1. Ta4GeSi7 [P4mm, #99]: MACE-MPA-0 (machine-learned potential) (remark: without LO-TO splitting) ω_max(Γ) 336 cm-1